Simulation summary

Within r²SCAN+rVV10, for the best-conducting or the mean polarisation, KSc2ZrO2N2 (space group R-3m) is found to have a photon energy at which the imaginary part of the interband dielectric function reaches 1 (highest-conductivity polarization or polarization average) of 1.60 eV and an energy of the lowest-lying plasmon mode for the most conducting or the mean polarization of 1.54 eV.
Ba15O14 (space group Fmmm) was studied in r²SCAN, for the best-conducting or the mean polarisation, where its photon energy at which the imaginary part of the interband dielectric function reaches 1 (highest-conductivity polarization or polarization average) equals 4.79 eV and its energy of the lowest-lying plasmon mode for the most conducting or the mean polarization equals 1.27 eV.